{"formula": "ScTiN", "sg": "P-6m2", "case": "at 10 GPa", "xc": "r2SCAN", "cell volume per atom [Å³/atom]": 13.1}
{"formula": "ScWMo4", "sg": "C2/m", "case": "+2% [001] uniaxial strain", "xc": "PET-MAD-S 1.6 (machine-learned potential)", "cell volume per atom [Å³/atom]": 16.6}
{"formula": "PtNi2CuGa4", "sg": "P4mm", "xc": "PBEsol", "cell volume per atom [Å³/atom]": 12.9}
{"formula": "ordered AuAl0.25Ga0.75O2", "sg": "P1", "xc": "MACE-MPA-0 (machine-learned potential)", "remark": "doubtful: it relaxed to a cell whose proportions differ from the given one's by over 8%", "cell volume per atom [Å³/atom]": 16.5}